Calculated properties

Calculations on Cu3O2Se (P-6m2) with GGA-PBE yield a formation energy of -0.1 eV/atom. With rev-vdW-DF2, we obtain for Mg4SeTe3 (P4mm) a formation energy of -0.9 eV/atom. With GGA-PBE, we obtain for TaNbVN3 (P-6) a formation energy of -1.1 eV/atom. With r²SCAN, we obtain for VW2Ti3N6 (Amm2) a formation energy of -1.3 eV/atom.